Calculated properties

Formula & Symmetry & System & Method & Remark & Maximum zone-center phonon frequency (no LO-TO splitting) [cm^-1] \\
\hline
cubic YSc$_3$O & Pm-3m, cubic & at 0.5 GPa & GGA-PBEsol & without LO-TO splitting & 272 \\
tetragonal La$_5$Te & P4/mmm, tetragonal & - & GGA-PBEsol & without LO-TO splitting & 130 \\
NiRhF6 & R-3 & on the lattice of ZnRhF6 & r²SCAN & without LO-TO splitting & 560 \\
cubic RhMo$_3$ & Pm-3n, cubic & - & SevenNet-0 (machine-learned potential) & without LO-TO splitting & 223 \\
orthorhombic copper germanium selenide & Imm2, orthorhombic & +1% biaxial strain in the (001) plane, other dimensions held & PET-MAD-S 1.6 (machine-learned potential) & without LO-TO splitting & 255 \\
Cu3AgCl4 & I-42m & - & HISS & without LO-TO splitting & 231 \\
rhombohedral ordered Ge$_{0.1}$Sn$_{0.9}$ & R3m, rhombohedral & +3% biaxial strain in the (0001) plane & SevenNet-l3i5 (machine-learned potential) & without LO-TO splitting & 189 \\
hexagonal CoIrNb & P6$_3$/mmc, hexagonal & at 12 GPa & GGA-PBEsol & without LO-TO splitting & 277 \\
monoclinic ordered Ba$_{0.5}$Ca$_{0.5}$AuAs$_{0.75}$P$_{0.25}$ & Cm, monoclinic & at 3 GPa & r²SCAN & without LO-TO splitting & 280 \\
tetragonal ordered RuRh$_2$In$_{2.5}$Ga$_{0.5}$ & I4mm, tetragonal & - & PET-MAD-S 1.6 (machine-learned potential) & without LO-TO splitting & 229 \\
tetragonal RuBaAs & P4/nmm, tetragonal & - & GGA-PBEsol & without LO-TO splitting & 269 \\
hexagonal GaAu & P-6m2, hexagonal & - & GGA-PBEsol & without LO-TO splitting & 157 \\
orthorhombic LiAgRh$_4$ & Pmmm, orthorhombic & +1.2% shear strain between [010] and [001] & HSE & without LO-TO splitting & 542 \\
orthorhombic cobalt digermanide & Cmce, orthorhombic & +3.6% shear strain between [001] and [100] & r²SCAN & without LO-TO splitting & 296 \\
NiGe & P213 & - & GGA-PBEsol & without LO-TO splitting & 246 \\
hexagonal Sn$_3$Ag$_2$Ba & P6/mmm, hexagonal & - & HSEsol & without LO-TO splitting & 166 \\
cubic RuRh$_3$ & Pm-3m, cubic & - & optB86b-vdW & without LO-TO splitting & 218 \\
tetragonal Au$_2$Nb$_3$ & I4/mmm, tetragonal & +2.4% biaxial strain in the (001) plane & MACE-MPA-0 (machine-learned potential) & without LO-TO splitting & 178 \\
trigonal In$_2$CuAgNi$_2$ & P3m1, trigonal & - & HSE & without LO-TO splitting & 205 \\
orthorhombic Cu$_2$SiO$_3$ & Cmc2$_1$, orthorhombic & - & SevenNet-0 (machine-learned potential) & doubtful; without LO-TO splitting & 1092 \\
trigonal SnCs$_2$H$_6$ & P-3m1, trigonal & - & MACE-MPA-0 (machine-learned potential) & without LO-TO splitting & 1486 \\
cubic IrPtTiMg & F-43m, cubic & - & HSE & without LO-TO splitting & 332 \\
orthorhombic GaRuMg & Pmmm, orthorhombic & +2.4% biaxial strain in the (100) plane & HSE & without LO-TO splitting & 291 \\
Tl2GeS & I-42d & - & GGA-PBEsol & without LO-TO splitting & 210 \\